Calculated properties

| Crystal | Case | Method | Remark | Initial-state Ga 1s binding-energy shift (relative to its element's mean in the defect-free film) [eV] | Initial-state Ga 1s binding-energy shift (relative to the same atom without the defect) [eV] |
|---|---|---|---|---|---|
| amorphous-phase Ga2O3 | Ga atom (bonded to 4 O; 2.03 Å from the defect) at an O vacancy (charge +2; the missing O was bonded to 3 Ga; nearest metals Ga at 1.6 Å, Ga at 2.0 Å, Ga at 2.1 Å, Ga at 3.6 Å and Ga at 3.6 Å) | DFT-r2SCAN | not checked against measurements; a learned potential made the glass; includes a lasting rearrangement of the glass; without the cell's charged background, about 0.2 eV higher per unit of positive charge; with the core hole its sign may differ | 0.20 | 0.28 |